## amorphous InGaZnO4 of low density (4.75 g/cm³), O atom (neighbours Zn at 1.93 Å (which has 3 O), In at 2.09 Å (4 O), In at 2.09 Å (5 O); 2.86 Å from the defect) at an O vacancy holding one H (charge +1; as H on metal; the missing O was bonded to 2 In, 1 Ga and 1 Zn; nearest metals Zn at 2.1 Å, Ga at 2.2 Å, In at 2.6 Å, In at 2.7 Å and Ga at 3.3 Å)
HSE06 ΔSCF on r2SCAN geometries results
remark: not checked against measurements; a learned potential made the glass; without the cell's charged background, about 0.2 eV higher per unit of positive charge
core-level O 1s binding-energy shift (relative to its element's mean in the defect-free film): 0.61 eV